Calculated properties

- free pair of neutral calcium and mercury atoms, lowest-lying state found, measured from the free-atom dissociation limit: scalar-relativistic CCSD(T) (remark: not checked against measurements) potential energy of interaction with the atoms 1.1 Å apart 115.0 eV, potential energy of interaction with the atoms 1.2 Å apart 77.79 eV, potential energy of interaction with the atoms 1.3 Å apart 53.50 eV, potential energy of interaction with the atoms 1.4 Å apart 37.45 eV, potential energy of interaction with the atoms 1.5 Å apart 26.71 eV, potential energy of interaction with the atoms 1.6 Å apart 19.45 eV
- free pair of neutral boron and bromine atoms, lowest-lying state found, measured from the free-atom dissociation limit: scalar-relativistic ωB97M-V (remark: not checked against measurements) potential energy of interaction with the atoms 0.4 Å apart 756.9 eV, potential energy of interaction with the atoms 0.45 Å apart 546.4 eV, potential energy of interaction with the atoms 0.5 Å apart 402.4 eV, potential energy of interaction with the atoms 0.6 Å apart 232.3 eV, potential energy of interaction with the atoms 0.7 Å apart 143.8 eV, potential energy of interaction with the atoms 0.8 Å apart 91.70 eV
- free pair of neutral chlorine and tellurium atoms, lowest-lying state found, measured from the free-atom dissociation limit: scalar-relativistic r2SCAN (remark: not checked against measurements) potential energy of interaction with the atoms 2 Å apart -1.545 eV, potential energy of interaction with the atoms 2.2 Å apart -2.705 eV
- pair of neutral Mg atoms in vacuum, lowest-lying state found, measured from the free-atom dissociation limit: scalar-relativistic Hartree-Fock (remark: not checked against measurements) potential energy of interaction with the atoms 0.1 Å apart 10782.4 eV, potential energy of interaction with the atoms 0.125 Å apart 7578.8 eV, potential energy of interaction with the atoms 0.15 Å apart 5607.7 eV, potential energy of interaction with the atoms 0.2 Å apart 3355.5 eV, potential energy of interaction with the atoms 0.25 Å apart 2132.2 eV, potential energy of interaction with the atoms 0.3 Å apart 1413.2 eV
- free pair of neutral copper and iodine atoms, lowest-lying state found, measured from the free-atom dissociation limit: scalar-relativistic CCSD(T) (remark: not checked against measurements) potential energy of interaction with the atoms 1.8 Å apart 0.697 eV, potential energy of interaction with the atoms 2 Å apart -2.008 eV, potential energy of interaction with the atoms 2.2 Å apart -2.907 eV
- free pair of neutral lithium and tantalum atoms, lowest-lying state found, measured from the free-atom dissociation limit: scalar-relativistic PBE0 (remark: not checked against measurements; lacks spin-orbit coupling, which matters here) potential energy of interaction with the atoms 0.7 Å apart 121.7 eV, potential energy of interaction with the atoms 0.8 Å apart 75.47 eV, potential energy of interaction with the atoms 0.9 Å apart 47.39 eV, potential energy of interaction with the atoms 1 Å apart 29.89 eV, potential energy of interaction with the atoms 1.1 Å apart 18.98 eV, potential energy of interaction with the atoms 1.2 Å apart 12.24 eV
- free pair of neutral arsenic and antimony atoms, lowest-lying state found, measured from the free-atom dissociation limit: scalar-relativistic LDA (remark: not checked against measurements) potential energy of interaction with the atoms 1.3 Å apart 47.78 eV, potential energy of interaction with the atoms 1.4 Å apart 30.00 eV, potential energy of interaction with the atoms 1.5 Å apart 17.96 eV, potential energy of interaction with the atoms 1.6 Å apart 9.762 eV, potential energy of interaction with the atoms 1.8 Å apart 0.492 eV, potential energy of interaction with the atoms 2 Å apart -3.385 eV
- free pair of neutral krypton and silver atoms, lowest-lying state found, measured from the free-atom dissociation limit: scalar-relativistic ωB97M-V (remark: not checked against measurements) potential energy of interaction with the atoms 0.7 Å apart 838.4 eV, potential energy of interaction with the atoms 0.8 Å apart 516.5 eV, potential energy of interaction with the atoms 0.9 Å apart 316.5 eV, potential energy of interaction with the atoms 1 Å apart 195.9 eV, potential energy of interaction with the atoms 1.1 Å apart 124.0 eV, potential energy of interaction with the atoms 1.2 Å apart 80.34 eV
- free pair of neutral vanadium and platinum atoms, lowest-lying state found, measured from the free-atom dissociation limit: scalar-relativistic PBE0 (remark: not checked against measurements; lacks spin-orbit coupling, which matters here) potential energy of interaction with the atoms 1 Å apart 142.6 eV, potential energy of interaction with the atoms 1.1 Å apart 86.21 eV, potential energy of interaction with the atoms 1.2 Å apart 51.55 eV, potential energy of interaction with the atoms 1.3 Å apart 29.86 eV, potential energy of interaction with the atoms 1.4 Å apart 16.49 eV, potential energy of interaction with the atoms 1.5 Å apart 8.293 eV
- pair of neutral Rb atoms in vacuum, lowest-lying state found, measured from the free-atom dissociation limit: scalar-relativistic LDA (remark: not checked against measurements) potential energy of interaction with the atoms 0.3 Å apart 8688.3 eV, potential energy of interaction with the atoms 0.35 Å apart 5856.0 eV, potential energy of interaction with the atoms 0.4 Å apart 4057.0 eV, potential energy of interaction with the atoms 0.45 Å apart 2933.3 eV, potential energy of interaction with the atoms 0.5 Å apart 2186.1 eV, potential energy of interaction with the atoms 0.6 Å apart 1175.7 eV
- free pair of neutral boron and indium atoms, lowest-lying state found, measured from the free-atom dissociation limit: scalar-relativistic ωB97M-V (remark: not checked against measurements) potential energy of interaction with the atoms 0.9 Å apart 69.12 eV, potential energy of interaction with the atoms 1 Å apart 44.68 eV, potential energy of interaction with the atoms 1.1 Å apart 29.46 eV, potential energy of interaction with the atoms 1.2 Å apart 19.51 eV, potential energy of interaction with the atoms 1.3 Å apart 12.75 eV, potential energy of interaction with the atoms 1.4 Å apart 8.057 eV
- free pair of neutral sulfur and thallium atoms, lowest-lying state found, measured from the free-atom dissociation limit: scalar-relativistic r2SCAN (remark: not checked against measurements; lacks spin-orbit coupling, which matters here) potential energy of interaction with the atoms 1.6 Å apart 8.613 eV, potential energy of interaction with the atoms 1.8 Å apart 1.207 eV, potential energy of interaction with the atoms 2 Å apart -1.836 eV, potential energy of interaction with the atoms 2.2 Å apart -2.862 eV
- free pair of neutral silicon and tin atoms, lowest-lying state found, measured from the free-atom dissociation limit: scalar-relativistic r2SCAN (remark: not checked against measurements) potential energy of interaction with the atoms 1.3 Å apart 30.80 eV, potential energy of interaction with the atoms 1.4 Å apart 20.15 eV, potential energy of interaction with the atoms 1.5 Å apart 12.81 eV, potential energy of interaction with the atoms 1.6 Å apart 7.706 eV, potential energy of interaction with the atoms 1.8 Å apart 1.773 eV, potential energy of interaction with the atoms 2 Å apart -1.090 eV
- free pair of neutral strontium and iridium atoms, lowest-lying state found, measured from the free-atom dissociation limit: scalar-relativistic ωB97M-V (remark: not checked against measurements; lacks spin-orbit coupling, which matters here) potential energy of interaction with the atoms 1.1 Å apart 142.3 eV, potential energy of interaction with the atoms 1.2 Å apart 88.08 eV, potential energy of interaction with the atoms 1.3 Å apart 54.21 eV, potential energy of interaction with the atoms 1.4 Å apart 32.78 eV, potential energy of interaction with the atoms 1.5 Å apart 19.19 eV, potential energy of interaction with the atoms 1.6 Å apart 10.67 eV
- free pair of neutral silicon and selenium atoms, lowest-lying state found, measured from the free-atom dissociation limit: scalar-relativistic PBE0 (remark: not checked against measurements) potential energy of interaction with the atoms 0.5 Å apart 966.9 eV, potential energy of interaction with the atoms 0.6 Å apart 550.0 eV, potential energy of interaction with the atoms 0.7 Å apart 316.8 eV, potential energy of interaction with the atoms 0.8 Å apart 192.8 eV, potential energy of interaction with the atoms 0.9 Å apart 123.5 eV, potential energy of interaction with the atoms 1 Å apart 81.34 eV
- an isolated pair of neutral Cu and Ir atoms, lowest electronic state found, relative to the separate atoms: scalar-relativistic CCSD(T) (remark: not checked against measurements) potential energy of interaction with the atoms 0.9 Å apart 258.6 eV
- an isolated pair of neutral Sc and Br atoms, lowest electronic state found, relative to the separate atoms: scalar-relativistic LDA (remark: not checked against measurements) potential energy of interaction with the atoms 0.25 Å apart 7951.9 eV, potential energy of interaction with the atoms 0.3 Å apart 5183.9 eV, potential energy of interaction with the atoms 0.35 Å apart 3583.8 eV, potential energy of interaction with the atoms 0.4 Å apart 2546.3 eV, potential energy of interaction with the atoms 0.45 Å apart 1785.0 eV, potential energy of interaction with the atoms 0.5 Å apart 1284.5 eV
- free pair of neutral hydrogen and xenon atoms, lowest-lying state found, measured from the free-atom dissociation limit: scalar-relativistic LDA (remark: not checked against measurements) potential energy of interaction with the atoms 0.6 Å apart 85.14 eV, potential energy of interaction with the atoms 0.7 Å apart 54.00 eV, potential energy of interaction with the atoms 0.8 Å apart 34.67 eV, potential energy of interaction with the atoms 0.9 Å apart 22.49 eV, potential energy of interaction with the atoms 1 Å apart 14.86 eV, potential energy of interaction with the atoms 1.1 Å apart 9.979 eV
- an isolated pair of neutral Na and In atoms, lowest electronic state found, relative to the separate atoms: scalar-relativistic CCSD(T) (remark: not checked against measurements) potential energy of interaction with the atoms 1.1 Å apart 61.80 eV, potential energy of interaction with the atoms 1.2 Å apart 39.90 eV, potential energy of interaction with the atoms 1.3 Å apart 26.34 eV, potential energy of interaction with the atoms 1.4 Å apart 17.82 eV, potential energy of interaction with the atoms 1.5 Å apart 12.34 eV, potential energy of interaction with the atoms 1.6 Å apart 8.709 eV
- free pair of neutral osmium and platinum atoms, lowest-lying state found, measured from the free-atom dissociation limit: scalar-relativistic Hartree-Fock (remark: not checked against measurements; lacks spin-orbit coupling, which matters here) potential energy of interaction with the atoms 1.8 Å apart 7.105 eV, potential energy of interaction with the atoms 2 Å apart 1.812 eV, potential energy of interaction with the atoms 2.2 Å apart -0.016 eV
- an isolated pair of neutral P and Ru atoms, lowest electronic state found, relative to the separate atoms: scalar-relativistic PBE0 (remark: not checked against measurements) potential energy of interaction with the atoms 0.2 Å apart 11788.6 eV, potential energy of interaction with the atoms 0.25 Å apart 7220.3 eV, potential energy of interaction with the atoms 0.3 Å apart 4748.3 eV, potential energy of interaction with the atoms 0.35 Å apart 3307.8 eV, potential energy of interaction with the atoms 0.4 Å apart 2346.6 eV, potential energy of interaction with the atoms 0.45 Å apart 1673.4 eV
- free pair of neutral magnesium and iron atoms, lowest-lying state found, measured from the free-atom dissociation limit: scalar-relativistic ωB97M-V (remark: not checked against measurements) potential energy of interaction with the atoms 1 Å apart 57.09 eV, potential energy of interaction with the atoms 1.1 Å apart 36.46 eV, potential energy of interaction with the atoms 1.2 Å apart 23.92 eV, potential energy of interaction with the atoms 1.3 Å apart 16.16 eV, potential energy of interaction with the atoms 1.4 Å apart 11.26 eV, potential energy of interaction with the atoms 1.5 Å apart 8.001 eV
- free pair of neutral nickel and xenon atoms, lowest-lying state found, measured from the free-atom dissociation limit: scalar-relativistic r2SCAN (remark: not checked against measurements) potential energy of interaction with the atoms 2.2 Å apart 0.621 eV, potential energy of interaction with the atoms 2.4 Å apart 0.154 eV, potential energy of interaction with the atoms 2.6 Å apart 0.003 eV, potential energy of interaction with the atoms 2.8 Å apart -0.038 eV
- free pair of neutral chromium and mercury atoms, lowest-lying state found, measured from the free-atom dissociation limit: scalar-relativistic LDA (remark: not checked against measurements) potential energy of interaction with the atoms 1.3 Å apart 48.45 eV, potential energy of interaction with the atoms 1.4 Å apart 32.56 eV, potential energy of interaction with the atoms 1.5 Å apart 21.81 eV, potential energy of interaction with the atoms 1.6 Å apart 14.50 eV, potential energy of interaction with the atoms 1.8 Å apart 5.942 eV, potential energy of interaction with the atoms 2 Å apart 2.055 eV
- an isolated pair of neutral Ne and As atoms, lowest electronic state found, relative to the separate atoms: scalar-relativistic Hartree-Fock (remark: not checked against measurements) potential energy of interaction with the atoms 0.45 Å apart 911.3 eV, potential energy of interaction with the atoms 0.5 Å apart 672.3 eV, potential energy of interaction with the atoms 0.6 Å apart 394.5 eV, potential energy of interaction with the atoms 0.7 Å apart 241.5 eV, potential energy of interaction with the atoms 0.8 Å apart 144.4 eV, potential energy of interaction with the atoms 0.9 Å apart 86.20 eV
- free pair of neutral silicon and antimony atoms, lowest-lying state found, measured from the free-atom dissociation limit: scalar-relativistic PBE0 (remark: not checked against measurements) potential energy of interaction with the atoms 0.7 Å apart 483.4 eV, potential energy of interaction with the atoms 0.8 Å apart 293.7 eV, potential energy of interaction with the atoms 0.9 Å apart 181.9 eV, potential energy of interaction with the atoms 1 Å apart 116.4 eV, potential energy of interaction with the atoms 1.1 Å apart 76.61 eV, potential energy of interaction with the atoms 1.2 Å apart 51.27 eV
- free pair of neutral neon and tantalum atoms, lowest-lying state found, measured from the free-atom dissociation limit: scalar-relativistic Hartree-Fock (remark: not checked against measurements; lacks spin-orbit coupling, which matters here) potential energy of interaction with the atoms 0.8 Å apart 195.3 eV, potential energy of interaction with the atoms 0.9 Å apart 121.8 eV, potential energy of interaction with the atoms 1 Å apart 78.78 eV, potential energy of interaction with the atoms 1.1 Å apart 51.91 eV, potential energy of interaction with the atoms 1.2 Å apart 34.30 eV, potential energy of interaction with the atoms 1.3 Å apart 22.53 eV
- free pair of neutral yttrium and rhodium atoms, lowest-lying state found, measured from the free-atom dissociation limit: scalar-relativistic LDA (remark: not checked against measurements) potential energy of interaction with the atoms 1.3 Å apart 34.97 eV, potential energy of interaction with the atoms 1.4 Å apart 17.97 eV, potential energy of interaction with the atoms 1.5 Å apart 7.345 eV, potential energy of interaction with the atoms 1.6 Å apart 0.810 eV, potential energy of interaction with the atoms 1.8 Å apart -5.346 eV, potential energy of interaction with the atoms 2 Å apart -7.067 eV
- an isolated pair of neutral He and Te atoms, lowest electronic state found, relative to the separate atoms: scalar-relativistic PBE0 (remark: not checked against measurements) potential energy of interaction with the atoms 0.8 Å apart 57.69 eV, potential energy of interaction with the atoms 0.9 Å apart 35.86 eV, potential energy of interaction with the atoms 1 Å apart 22.40 eV, potential energy of interaction with the atoms 1.1 Å apart 14.14 eV, potential energy of interaction with the atoms 1.2 Å apart 9.075 eV, potential energy of interaction with the atoms 1.3 Å apart 5.983 eV
- free pair of neutral cobalt and zirconium atoms, lowest-lying state found, measured from the free-atom dissociation limit: scalar-relativistic r2SCAN (remark: not checked against measurements; r2SCAN's free Co atom has a configuration that isn't the lowest in CCSD(T); r2SCAN's free Zr atom has a configuration that isn't the lowest in CCSD(T)) potential energy of interaction with the atoms 0.9 Å apart 165.8 eV, potential energy of interaction with the atoms 1 Å apart 96.29 eV, potential energy of interaction with the atoms 1.1 Å apart 55.87 eV, potential energy of interaction with the atoms 1.2 Å apart 31.49 eV, potential energy of interaction with the atoms 1.3 Å apart 16.71 eV, potential energy of interaction with the atoms 1.4 Å apart 7.859 eV
- an isolated pair of neutral Y and Cs atoms, lowest electronic state found, relative to the separate atoms: scalar-relativistic LDA (remark: not checked against measurements) potential energy of interaction with the atoms 2.4 Å apart 1.217 eV, potential energy of interaction with the atoms 2.6 Å apart 0.231 eV, potential energy of interaction with the atoms 2.8 Å apart -0.251 eV, potential energy of interaction with the atoms 3 Å apart -0.497 eV, potential energy of interaction with the atoms 3.25 Å apart -0.627 eV
- free pair of neutral cesium and mercury atoms, lowest-lying state found, measured from the free-atom dissociation limit: scalar-relativistic CCSD(T) (remark: not checked against measurements) potential energy of interaction with the atoms 1 Å apart 377.6 eV, potential energy of interaction with the atoms 1.1 Å apart 242.9 eV, potential energy of interaction with the atoms 1.2 Å apart 159.0 eV, potential energy of interaction with the atoms 1.3 Å apart 106.1 eV, potential energy of interaction with the atoms 1.4 Å apart 72.08 eV, potential energy of interaction with the atoms 1.5 Å apart 49.73 eV